Computed values

rev-vdW-DF2 predicts that the band of the rock of NH2 bonded to Si (2 modes per cell) at the reacting site after the step N-H* + HfCl4 → N-HfCl3* + HCl on (NH2 + H)/Si(100)-(2×1) with one pair on every dimer and all pairs oriented alike along the row (A_cell = 1.2 nm²) (remark: the product may have lower forms) has a harmonic wavenumber (intensity-weighted mean) of 817 cm-1. RPBE at r²SCAN's lattice gives a C antisite on the Si site complexed with P incorporated on the Si sublattice in 4H-SiC (4H polytype, charge +1, C1 symmetry, local vibrational mode: the highest of 7, mostly of atoms other than the defect's C and P, in a phonon gap) (remark: its lab check passed, but had no case like this) a harmonic wavenumber of 719 cm-1. r²SCAN+rVV10 predicts that a gain peak (mostly the Si-H stretch of SiH2 bonded to two O; the lower in wavenumber of 2 such) in the infrared difference spectrum (after less before, reacting groups only, field normal to the surface, 20 cm-1 line width) of the step O-SiH3* + H2O → O-SiH2(OH)* + H2 (earlier: SiH3(NiPr2) binds at O-H and loses NiPr2 as HNiPr2) on α-cristobalite SiO2(101) with 4.9 single silanols per nm² (1.6 nm² cell) (remark: such values missed their lab check in r2SCAN+rVV10; the product may have lower forms) has a harmonic wavenumber of 2250 cm-1. RPBE at r²SCAN's lattice gives Mg on Si's site next to Si on N's site in β-Si3N4 in P63/m (charge +3, C1 but nearly Cs symmetry, local vibrational mode: the highest of 2, mainly a stretch of N-Si) (remark: may depend on the cell's size and k-points; may lie within the host's longitudinal optical band) a harmonic wavenumber of 1130 cm-1. HSE06 at r²SCAN's lattice gives a F interstitial complexed with a H interstitial in m-ZrO2 (charge +1, C1 symmetry, local vibrational mode: the highest of 2, mainly a stretch of O-H) a harmonic wavenumber of 3640 cm-1. HSE06 at r²SCAN's lattice predicts that C incorporated on the O sublattice complexed with Ca incorporated on the Al sublattice in alpha-Al2O3 (charge +1, C1 symmetry, local vibrational mode: the 2nd highest of 2) (remark: its lab check passed, but had no case like this) has a harmonic wavenumber (80-site cell, one k-point) of 993 cm-1. GGA-PBEsol predicts that the band of the antisymmetric deformation of CH3 bonded to Si (6 modes per cell) at the reacting site after the step O-H* + SiMe3(NMe2) → O-SiMe3* + HNMe2 on hydroxylated bixbyite In2O3(111), with 3.4 bridging OH per nm² (1.8 nm² cell) (remark: such values missed their lab check in r2SCAN+rVV10; the product may have lower forms) has a harmonic wavenumber (intensity-weighted mean) of 1386 cm-1. ωB97X-D3(BJ) predicts that gaseous ZrHF (name: fluorohydridozirconium) has a harmonic wavenumber (mode 1 of 3 in ascending order) of 383 cm-1, a harmonic wavenumber (mode 2 of 3 in ascending order) of 650 cm-1 and a harmonic wavenumber (mode 3 of 3 in ascending order) of 1635 cm-1. ωB97X-D3(BJ) gives gaseous RuCl2 (name: ruthenium dichloride) a harmonic wavenumber (mode 1 of 4 in ascending order) of 64 cm-1, a harmonic wavenumber (mode 2 of 4 in ascending order) of 66 cm-1, a harmonic wavenumber (mode 3 of 4 in ascending order) of 362 cm-1 and a harmonic wavenumber (mode 4 of 4 in ascending order) of 431 cm-1. PBEsol at r²SCAN's lattice gives a F interstitial complexed with a H interstitial in monoclinic HfO2 in No. 14 (charge 0, C1 symmetry, local vibrational mode: the 2nd highest of 2, a bend or wag of H across its bond to O) a harmonic wavenumber of 892 cm-1. RPBE at r²SCAN's lattice gives C incorporated on the O sublattice complexed with a H interstitial in ordered Hf0.5Zr0.5O2 in No. 7 (polar orthorhombic phase, Hf and Zr in alternate (001) planes, charge -3, at a 4-fold site of O, C1 symmetry, local vibrational mode: the 3rd highest of 4) (remark: the structure may be metastable in r2SCAN) a harmonic wavenumber of 1029 cm-1. ωB97X-D3(BJ) predicts that gaseous VOBr2⁻ (triplet, anion of: dibromooxovanadium) has a harmonic wavenumber (mode 1 of 6 in ascending order) of 68 cm-1, a harmonic wavenumber (mode 2 of 6 in ascending order) of 139 cm-1, a harmonic wavenumber (mode 3 of 6 in ascending order) of 161 cm-1, a harmonic wavenumber (mode 4 of 6 in ascending order) of 220 cm-1, a harmonic wavenumber (mode 5 of 6 in ascending order) of 330 cm-1 and a harmonic wavenumber (mode 6 of 6 in ascending order) of 1061 cm-1. ωB97X-D3(BJ) predicts that gaseous PbBr3⁻ (singlet, anion of: lead tribromide) has a harmonic wavenumber (mode 1 of 6 in ascending order) of 54 cm-1, a harmonic wavenumber (mode 2 of 6 in ascending order) of 56 cm-1, a harmonic wavenumber (mode 3 of 6 in ascending order) of 65 cm-1, a harmonic wavenumber (mode 4 of 6 in ascending order) of 181 cm-1, a harmonic wavenumber (mode 5 of 6 in ascending order) of 181 cm-1 and a harmonic wavenumber (mode 6 of 6 in ascending order) of 198 cm-1. RPBE at r²SCAN's lattice gives Na incorporated on the Zn sublattice complexed with a H interstitial in zinc-blende ZnS (charge 0, C3v symmetry, local vibrational mode: the 3rd highest of 8, 2-fold degenerate) a harmonic wavenumber (64-site cell, one k-point) of 383 cm-1. ωB97X-D3(BJ) predicts that gaseous PtF2⁺ (quartet, cation of: platinum difluoride) has a harmonic wavenumber (mode 1 of 4 in ascending order) of 164 cm-1, a harmonic wavenumber (mode 2 of 4 in ascending order) of 165 cm-1, a harmonic wavenumber (mode 3 of 4 in ascending order) of 766 cm-1 and a harmonic wavenumber (mode 4 of 4 in ascending order) of 812 cm-1. ωB97X-D3(BJ) gives gaseous NbI2 (name: niobium diiodide) a harmonic wavenumber (mode 1 of 3 in ascending order) of 15 cm-1, a harmonic wavenumber (mode 2 of 3 in ascending order) of 170 cm-1 and a harmonic wavenumber (mode 3 of 3 in ascending order) of 294 cm-1. PBEsol at r²SCAN's lattice gives a vacancy on the N sublattice complexed with a H interstitial in GaN (charge 0, Cs symmetry, local vibrational mode: the 2nd highest of 3, a bend or wag of H across its bonds to Ga and Ga) a harmonic wavenumber of 798 cm-1. ωB97X-D3(BJ) predicts that gaseous AlF2I (name: difluoroiodoaluminium) has a harmonic wavenumber (mode 1 of 6 in ascending order) of 149 cm-1, a harmonic wavenumber (mode 2 of 6 in ascending order) of 199 cm-1, a harmonic wavenumber (mode 3 of 6 in ascending order) of 244 cm-1, a harmonic wavenumber (mode 4 of 6 in ascending order) of 377 cm-1, a harmonic wavenumber (mode 5 of 6 in ascending order) of 808 cm-1 and a harmonic wavenumber (mode 6 of 6 in ascending order) of 937 cm-1. ωB97X-D3(BJ) gives gaseous OsH3⁺ (triplet, cation of: osmium trihydride) a harmonic wavenumber (mode 1 of 6 in ascending order) of 187 cm-1, a harmonic wavenumber (mode 2 of 6 in ascending order) of 211 cm-1, a harmonic wavenumber (mode 3 of 6 in ascending order) of 725 cm-1, a harmonic wavenumber (mode 4 of 6 in ascending order) of 2321 cm-1, a harmonic wavenumber (mode 5 of 6 in ascending order) of 2356 cm-1 and a harmonic wavenumber (mode 6 of 6 in ascending order) of 2370 cm-1. rev-vdW-DF2 gives the band of the bend of AsH bonded to As and two Ga (the lower in wavenumber of 2 such; 4 modes per cell) on GaAs(100)-(2×2), ending in As dimers with one H each (A_cell = 1.3 nm²) a harmonic wavenumber (intensity-weighted mean) of 518 cm-1. rev-vdW-DF2 predicts that the band of the rock of PH2 bonded to Ge (one mode per cell) at the reacting site after the step PH3(g) → PH2* + H* (at two bonded surface atoms (bare Ge and bare Ge)) on otherwise hydrogen-terminated Ge(110) surface (A_cell = 1.4 nm²) (remark: the product may have lower forms) has a harmonic wavenumber of 642 cm-1. rev-vdW-DF2 gives the band of the bend of OH bonded to Ga and In (the 3rd highest in wavenumber of 3 such; 2 modes per cell) on amorphous InGaZnO4 with a surface OH density of 6.9 nm⁻² (A_cell = 1.2 nm²) (remark: such values missed their lab check in r2SCAN+rVV10; one small patch, and a learned potential made the glass) a harmonic wavenumber (intensity-weighted mean) of 797 cm-1. PBEsol at r²SCAN's lattice predicts that a H interstitial complexed with an O interstitial in zinc-blende Si0.5Ge0.5 (an ordered alloy, charge +1, C1 symmetry, local vibrational mode: the highest of 5 found about its light atoms, mainly a stretch of O-H) (remark: further local modes may be missing) has a harmonic wavenumber (64-site cell, one k-point) of 3174 cm-1. r²SCAN gives C incorporated on the O sublattice in beta-Ga2O3 (charge -1, at a 3-fold site of O, Cs symmetry, local vibrational mode: the highest of 2) (remark: its lab check passed, but had no case like this) a harmonic wavenumber of 901 cm-1 and a harmonic wavenumber (¹³C in place of ¹²C at the defect's C) of 870 cm-1. ωB97X-D3(BJ) gives gaseous SeO3 (name: selenium trioxide) a harmonic wavenumber (mode 1 of 6 in ascending order) of 289 cm-1, a harmonic wavenumber (mode 2 of 6 in ascending order) of 369 cm-1, a harmonic wavenumber (mode 3 of 6 in ascending order) of 369 cm-1, a harmonic wavenumber (mode 4 of 6 in ascending order) of 978 cm-1, a harmonic wavenumber (mode 5 of 6 in ascending order) of 1089 cm-1 and a harmonic wavenumber (mode 6 of 6 in ascending order) of 1089 cm-1.